HISS run on α-quartz silica (space group No. 154), Sn(Si)–Mg(Si) pair, total magnetization (μB): 0 for q = 0, 1 for q = -1 (remark: it has rearranged away from the named sites; a lower electronic state was found; one vibration describes it poorly; such values missed their lab check) finished: S (q = 0, from the q = -1 geometry) = 100, 1D effective phonon energy ħΩ, charge 0, 0/-1 CCD = 43 meV, S (q = -1, from the q = 0 geometry) = 210, 1D effective phonon energy ħΩ, charge -1, 0/-1 CCD = 18 meV
HISS run on beta-gallium oxide (space group No. 12), As(O), 3-fold Ga-coordinated O site, mean distance 1.87 Å, total magnetic moment 1 μB for q = +2 and 0 μB for q = +1, metastable configuration for q = +2 (remark: one charge is never the lowest (negative U); the host also self-traps holes; from an extrapolated curve; such barriers missed their lab check, and real ones can be far lower) finished: classical hole-capture energy barrier from the crossing of the configuration-coordinate curves, initial charge +1 = 0.10 eV
PBEsol run on diffusion of the interstitial N in bulk CsCl-type NiAl (remark: not checked against measurements) finished: migration barrier Em = 0.51 eV
RPBE run on Zn diffusion along the Σ5 (210)[001] symmetric tilt grain boundary in fcc Cu (remark: the same calculation in r2SCAN missed its lab check) finished: energy of Zn in the substitutional position above its ground-state configuration there = 0.00 eV, ΔE(Zn_Cu–V_Cu) vs. the lowest-energy Zn configuration there = 0.25 eV, relative energy of the Zn interstitial or interstitialcy, referenced to the most stable Zn state there = 0.28 eV
r2SCAN (VASP) run on aluminum nitride (space group No. 216), Ge on Al's site at the intrinsic stacking fault on (111), charge state +1 (remark: not checked against measurements; uncertain by about 0.02 eV from the potential step across the fault) finished: dopant segregation energy at the site closest to the fault plane, taken from the side of the polar fault with the lower dopant energy, negative values meaning segregation is favored = 0.308 eV, dopant segregation energy at the most favorable site near the fault, taken from the side of the polar fault with the lower dopant energy, negative values meaning segregation is favored = 0.088 eV
RPBE//r2SCAN+rVV10 run on Si(100)-(2×1):H, one H per surface dimer atom, reaction Si-H* + MoCl5 → Si-Cl* + MoHCl4 (ligand's swap with surface hydrogen), A = 1.18 nm² per surface cell (remark: not checked against measurements) finished: barrier height referenced to the adsorbed state = 0.60 eV, TS energy vs. separated reactants = 1.10 eV, reverse activation energy from the adsorbed products = 0.91 eV, overall activation energy, largest rise from any state to a later one, with desorption included = 1.10 eV
PBE0-D3(BJ)/SMD//B3LYP-D4 run on aqueous cleavage of the Si-O bond of Si(OH)2-O in the ring Si(OH)2O(Si(OH)2O)3 (a cluster model of SiO2) by H3PO4, 1 M etchant, 3 more waters treated explicitly, associative channel, distinct from the lowest-lying path found (remark: this method missed its lab check) finished: ΔG‡ at 25 °C (maximum rise in G from the reactants or any prior minimum) = 77.5 kJ/mol
PBE0-D3(BJ) run on gaseous AsMe2(NMe2) finished: electric dipole moment = 1.03 D, highest occupied molecular orbital (HOMO) energy = -6.16 eV, computed HOMO-LUMO energy gap = 5.94 eV, zero-point correction = 409.4 kJ/mol, absolute entropy at 298 K (standard state) = 401 J/(mol K), strongest IR band position (harmonic) = 3042 1/cm
r2SCAN+rVV10 run on rocksalt MgO with 1 Mg replaced by Be in a supercell of 16 formula units, coherently strained (111) film, biaxial ε∥ = 0%, R3m symmetry (remark: not checked against measurements) finished: strain energy relative to the unstrained cell = 0.0 meV per formula unit, average in-plane stress (tensile positive) = 0.0 GPa
one-shot HSE06 on r2SCAN+rVV10 orbitals and geometries run on slab model of the orthorhombic Pca21 HfO2 (100) surface (free-standing, 6 cation layers), polar axis along c, 1 H2O adsorbed on each surface per 25 Å² cell (remark: this method missed its lab check; sensitive to the arrangement of H; the k-mesh can miss a band edge) finished: ionization energy (IE) from the bulk VBM to the mean vacuum level of the two faces = 7.98 eV
HISS run on Cl-decorated O vacancy near the interface of amorphous HfO2 on amorphous InGaZn4O7, a-HfO2 side of interface 1, d = 0.2 Å (remark: one site in one model; shallow levels aren't counted) finished: stable charge state q for any EF in the a-InGaZn4O7 gap = 1 e
transition-state theory on r2SCAN+rVV10 run on bare TiN(100) surface, reaction MoOF4 → MoF4* + O*, 1.16 nm² slab cell, gas phase at 10 Pa (remark: this method missed its lab check on sticking probabilities; with estimated vibrations) finished: log10 of the pre-exponential factor for the reaction from the adsorbed state in s⁻¹ at 250 °C = 12.5, base-10 logarithm of the unimolecular rate constant from the adsorbed state in s⁻¹ at 250 °C = -8.0
harmonic transition-state theory on r2SCAN+rVV10//rev-vdW-DF2 run on reaction Ir(MeCp)(cod)* → Ir(cyclo[CCH2CH2CHCHCH2CH2CH])(MeCp)* + H* on Ir(111) precovered with 5.6 NH per nm², 1.61 nm² cell, cod: 1,5-cyclooctadiene (remark: the same calculation in rev-vdW-DF2 missed its lab check on clean surfaces' barriers; the layer has a lower arrangement that the search missed; the search may have missed a lower arrangement of the layer; any barrier to entering the layer is left out; may be too fast, as any rise to the separated fragments isn't counted) finished: decadic logarithm of the reactive sticking coefficient at 300 °C in the absence of blocking by the layer = -1.2
scalar-relativistic MP2 run on isolated neutral N–Fe atom pair, lowest electronic state found, relative to the separated-atom limit (remark: not checked against measurements) finished: interaction potential at an internuclear distance of 0.125 Å = 8953.6 eV, interaction potential at an internuclear distance of 0.15 Å = 6509.2 eV, interaction potential at an internuclear distance of 0.2 Å = 3713.0 eV, interaction potential at an internuclear distance of 0.25 Å = 2286.0 eV, interaction potential at an internuclear distance of 0.3 Å = 1503.2 eV, interaction potential at an internuclear distance of 0.35 Å = 1042.6 eV
r2SCAN + a Boltzmann size-effect model run on β1-AlCu3 (space group No. 225), J ⟂ [10-1] within the (111) surface plane, single crystal, Fuchs-Sondheimer-type diffuse surfaces with p = 0 (remark: not checked against measurements; its bulk resistivity comes from a calculation that missed its lab check; the phonons aren't converged; the lattice has imaginary phonons at 295 K in one or more functionals) finished: ρ_film (5 nm, 295 K) = 12.2 micro-ohm cm, ρ_film (10 nm, 295 K) = 8.30 micro-ohm cm, ρ_film (20 nm, 295 K) = 6.20 micro-ohm cm
HSE06-D3(BJ)//r2SCAN+rVV10 run on clean Si0.75Ge0.25(001)-(2×1) at the in-plane lattice constant of Si (−1.0% strain), reaction BH3(g) → BH2* + H* (dissociative adsorption) at the two atoms of one dimer (bare Si and bare Si), A = 2.36 nm² per surface cell (remark: not checked against measurements; one random arrangement of the alloy) finished: adsorption energy of the reactant before it reacts (negative values mean binding) = -2.11 eV, reaction energy from separated reactants to product = -2.02 eV
scalar-relativistic r2SCAN run on isolated neutral Br–W atom pair, spin-polarized (unrestricted), lowest state found finished: ⟨S²⟩ at 1.4 Å = 0.76, ⟨S²⟩ at 1.5 Å = 0.76, ⟨S²⟩ at 1.6 Å = 3.77, ⟨S²⟩ at 1.8 Å = 8.76, ⟨S²⟩ at 2 Å = 8.76, ⟨S²⟩ at 2.2 Å = 8.77
harmonic transition-state theory on RPBE//rev-vdW-DF2 run on CH2OH* fragmentation step giving CH2* + OH* on a HfN(100) slab with an Hf/N mixed termination (remark: the program warned about an electronic state) finished: log10 of the forward rate coefficient in s⁻¹ at 200 °C = 9.2, log10 of the forward rate coefficient in s⁻¹ at 300 °C = 10.0, log10 of the forward rate coefficient in s⁻¹ at 400 °C = 10.5, log10 kb (s⁻¹ per site, unit coverages) at 300 °C = -2.7
LAK on r2SCAN geometries run on a-In–Ga–Zn–O with cation ratio In:Ga:Zn = 1:1:4, O atom (bonded to 2 In and 2 Zn; 3.62 Å from the defect) at interstitial H (charge -1; as a hydroxyl; nearest metals Ga at 2.5 Å, Zn at 2.6 Å, Zn at 2.6 Å, In at 2.6 Å and Zn at 2.7 Å) (remark: such values missed their lab check; a learned potential made the glass; it may ionize in a larger cell; metals trap two of the electrons, and in HSE06 such forms are almost never as stable as charge +1) finished: ¹⁷O QCC (C_Q) = 1.61 MHz
r2SCAN run on low-density a-InGaZnO4 model with ρ = 4.75 g·cm⁻³, In atom (bonded to 5 O; 3.43 Å from the defect) at an O vacancy holding one H (charge -1; as H on metal; the missing O was bonded to 2 In and 1 Ga; nearest metals Ga at 1.6 Å, In at 2.3 Å, Ga at 3.3 Å, In at 3.6 Å and In at 3.7 Å) (remark: not checked against measurements; a learned potential made the glass; metals trap two of the electrons, and in HSE06 such forms are almost never as stable as charge +1; without the cell's charged background, about 0.2 eV higher per unit of positive charge; with the core hole its sign may differ) finished: initial-state contribution to the In 1s binding energy shift from the average over In atoms in the defect-free film = -0.11 eV, ΔEB(In 1s, initial state) with respect to the same site in the defect-free cell = 0.08 eV
HSE06 (relaxed in HSE06) run on substitutional N on the O site in amorphous In-Zn-O (In:Zn = 1:3), O site, d(O–Zn) = 1.98, 2.03, 2.04 Å and d(O–In) = 2.06 Å in the defect-free cell (remark: a learned potential made the glass; not checked against measurements, and a related check on crystals missed; one site in one model) finished: incorporation energy of ½N2 into the O vacancy (initial charge 0, final charge -1, Fermi energy at the CBM, negative if exothermic) = 1.14 eV, incorporation energy of ½N2 into the O vacancy (initial charge +2, final charge -1, Fermi energy at the CBM, negative if exothermic) = 1.73 eV
HSE06 on r2SCAN geometries run on amorphous In2O3 (a-In2O3), In atom (neighbours O at 2.11, 2.13, 2.14, 2.14 and 2.25 Å; nearest metal In at 3.18 Å; 2.17 Å from the defect) at an O vacancy (charge +1; the missing O was bonded to 4 In; nearest metals In at 1.9 Å, In at 2.2 Å, In at 2.2 Å, In at 2.7 Å and In at 4.0 Å) (remark: not checked against measurements; a learned potential made the glass; it may ionize in a larger cell; this method's Ga and In couplings were 30 to 70% too small in two measured radicals; the isotropic part lacks core polarization; this form is never the stable one in HSE06) finished: a_iso(¹¹⁵In) = 191 MHz, principal value of A(¹¹⁵In) with the smallest magnitude = 180 MHz, intermediate-magnitude principal value of the ¹¹⁵In hyperfine tensor = 182 MHz, ¹¹⁵In hyperfine coupling tensor principal component (largest in magnitude) = 210 MHz
RPBE on r2SCAN geometries run on Cu3Pt (space group Pm-3m), superlattice intrinsic stacking fault on (111), with a shift of 1/3[-1-12] (remark: the same calculation in r2SCAN missed its lab check) finished: fault energy per unit area = 34.1 mJ/m²
ωB97M(2)//PBE0-D3(BJ) run on gaseous MoOI2 finished: energy of the broken-symmetry singlet relative to the triplet = 28.3 kJ/mol
RPBE run on Al adatom on Al/Ni-terminated D513 Ni2Al3(11-20), ideal truncation of the bulk crystal (remark: not checked against measurements; its lowest form is Al on Ni's site plus Ni adatom; this ideal face wouldn't be stable in equilibrium) finished: effective formation energy, measured from the perfectly stoichiometric bulk crystal at 300 °C = -0.36 eV
harmonic transition-state theory on rev-vdW-DF2 run on reaction Mo(CH3C(CH2)(CH3)N)* → Mo* + CH3C(CH2)(CH3)N* on Si-terminated tetragonal MoSi2(112) (remark: this method missed its lab check on barriers; no saddle, and the path may rise further) finished: log10 of the forward rate coefficient in s⁻¹ at 200 °C = 2.9, log10 of the forward rate coefficient in s⁻¹ at 300 °C = 4.5, log10 of the forward rate coefficient in s⁻¹ at 400 °C = 5.7
r2SCAN+rVV10 run on wurtzite GaN with Lu on 33.3% of the cation sites, (0001) film at +3% biaxial strain, one quasi-random Ga32Lu16N48 cell (remark: this method missed its lab check) finished: in-plane optical dielectric constant (perpendicular to c) = 5.98, electronic contribution-only relative permittivity ε∞,33, 3 ∥ c = 6.08
r2SCAN+rVV10 run on bare Ru(0001), reaction Hf(NMe2)4 → C8H23HfN4* + H* (by C-H scission; Hf(NMe2)4 = tetrakis(dimethylamido)hafnium) at a full inhibitor layer of iodoethane (bound by EtI → C2H4* + I* + ½ H2; 2.5 per nm²), 1.57 nm² cell finished: dTS(C–H), reacting atoms = 1.91 Å, dTS(H–Ru), reacting atoms = 1.71 Å, dTS(C–Ru), reacting atoms = 3.12 Å
r2SCAN-D4//ωB97X-D3(BJ) run on Cl⁺ + Mo + 2e⁻ channel in the electron ionization of gas-phase MoCl (remark: not checked against measurements) finished: thermodynamic threshold (T = 0 K) = 16.80 eV
rev-vdW-DF2 run on solid Cu(C4H2Cl6N3)2 (C4H2Cl6N3 has SMILES N=C(N=C([NH-])C(Cl)(Cl)Cl)C(Cl)(Cl)Cl), P-1 molecular crystal with 1 formula unit in the primitive unit cell finished: d_avg(Cu–N) = 1.949 Å, shortest nonbonded Cl...Cl distance between molecules = 3.45 Å, shortest intermolecular Cl···N distance = 3.39 Å, shortest intermolecular Cl···C distance = 3.68 Å, shortest intermolecular Cu···Cl distance = 3.31 Å
rev-vdW-DF2//r2SCAN+rVV10 run on MoO2Cl2 on 1 ML OH-capped 4H-SiC(0001) (one OH atop each top Si), molecular adsorbate, areal density 1.02 nm⁻² (remark: not checked against measurements; an idealized termination) finished: E_ads (negative for stable adsorption) = -0.34 eV
ωB97X-D3(BJ) run on complexed product pair [W(NH2)Cl4···SiCl(NH2)3] from the reaction of WCl5 with Si(NH2)4 in the gas phase, doublet; second reactant: a molecular model of an amino group; surface modeled: silicon nitride finished: W–Cl distance (bond broken in the reaction) = 4.15 Å, Mayer bond order of the reaction's scissile W–Cl bond = 0.00, Si–N distance (bond broken in the reaction) = 3.36 Å, Mayer bond order of the reaction's scissile Si–N bond = 0.03, d(W–N) for the bond formed by the reaction = 1.92 Å, MBO of the W–N bond that forms in the reaction = 1.37